Si(001)-(2×1)-H surface with the in-plane lattice strained +1.5% from its unstrained value, reaction Si3H8(g) + H* → SiH3* + Si2H6(g) (exchange with a surface group; the molecule's Si atom gives one of its own H atoms to the leaving group, and takes the surface's) at a surface Si atom, in-plane supercell area 2.44 nm²; r2SCAN+rVV10 (remark: not checked against measurements; the saddle covers only part of the step); activation barrier from the adsorbed state: 1.97 eV; TS energy vs. separated reactants: 1.53 eV; reverse reaction barrier relative to the adsorbed product state: 2.01 eV; overall energy barrier including desorption (largest rise from any state to a later one): 1.97 eV
amorphous SiO₂ with 4.1 Si-CH₃ groups/nm², reaction Mo(CO)6 → Mo(CO)5* + CO, in-plane cell area 1.45 nm²; HSE06-D3(BJ)//r2SCAN+rVV10 (remark: r2SCAN+rVV10 missed its lab check on barriers; may include the release of crowding strain; one patch of a glass that a learned potential made; the slab may have a lower form); Ea from the adsorbed state: 1.34 eV; apparent activation energy relative to the separated reactants: 0.68 eV